We ran DFT-r2SCAN on a neutral Pt-on-Ni antisite (site 1 of 3) in PtNi3O6 (space group R3) (40-atom cell, from the pure elements) and found that its formation energy E<sub>f</sub> is 1.5 eV.
We ran DFT-r2SCAN on a neutral oxygen monovacancy in MgSc<sub>3</sub>O (space group Pm-3m) (40-atom cell, chemical potentials of the pure elements) and found that its formation energy E<sub>f</sub> is 7.1 eV.
We ran DFT-r2SCAN on a neutral palladium monovacancy (site 5 of 5) in Pd<sub>12</sub>AgSn<sub>3</sub> (space group P4/mmm) (32-atom cell, chemical potentials of the pure elements) and found that its formation energy E<sub>f</sub> is 1.0 eV.
When a neutral scandium monovacancy (site 3 of 3) in Y<sub>2</sub>Sc<sub>3</sub>InN<sub>6</sub> (space group C2) (36-atom cell, chemical potentials of the pure elements) is calculated with DFT (LDA) (remark: doubtful: it includes the strain energy of another functional's geometry), the formation energy E<sub>f</sub> is 9.4 eV.
We ran SevenNet-l3i5 (machine-learned potential) on a neutral interstitial oxygen atom in Na<sub>2</sub>YAgI<sub>6</sub> (space group R3) (30-atom cell, chemical potentials of the pure elements) and found that its formation energy E<sub>f</sub> is -0.7 eV.
We ran PET-OMat-S (machine-learned potential) on a neutral palladium monovacancy (next to 4 Ni and 8 Pd) in Pd<sub>3</sub>Ni (space group P4/mmm) (Pd-rich environment, 32 atoms per supercell) and found that its formation energy E<sub>f</sub> is 1.4 eV.
When neutral tin on the tellurium site (3-fold site) in SnSTe (space group R3m) (24-atom cell, chemical potentials of the pure elements) is calculated with PET-OMat-S (machine-learned potential), the formation energy E<sub>f</sub> is -0.2 eV.
We ran DFT-r2SCAN on a neutral Hf-on-Bi antisite in Hf6GaBi2 (space group P-62m) (27-atom cell, from the pure elements) and found that its formation energy E<sub>f</sub> is 2.5 eV.